Computed values

| formula | symmetry | functional | high-frequency dielectric constant ε∞ (r2SCAN) |
|---|---|---|---|
| zinc dichloride (ZnCl2) | I-42d, tetragonal | r²SCAN | 2.99 |
| LiBaF3 | Pm-3m | r²SCAN | 2.49 |
| Cu2CoRhO4 | R-3m, rhombohedral | r²SCAN | 10.56 |
| RbSn2Br5 | I4/mcm | r²SCAN | 4.65 |
| YAl3C3 | P63/mmc, hexagonal | r²SCAN | 10.14 |
| K3TlF4 | I4/mmm, tetragonal | r²SCAN | 2.40 |
| NaTaO3 | R3m | r²SCAN | 4.57 |
| caesium calcium bromide (CsCaBr3) | Pnma, orthorhombic | r²SCAN | 2.92 |
| RbTa(BO3)2 | R-3, rhombohedral | r²SCAN | 3.18 |
| Sr3BiBr3 | Pm-3m, cubic | r²SCAN | 4.47 |
| Li2AuPSe4 | I-4, tetragonal | r²SCAN | 6.62 |
| CsNaS | P4/nmm, tetragonal | r²SCAN | 3.60 |
| Cs2ZnF4 | I4/mmm, tetragonal | r²SCAN | 2.43 |
| Mg2InSbO6 | R3, rhombohedral | r²SCAN | 3.71 |
| Ba2ZrS4 | I4/mmm | r²SCAN | 6.37 |
| Ba2ScSbO6 | Fm-3m | r²SCAN | 4.20 |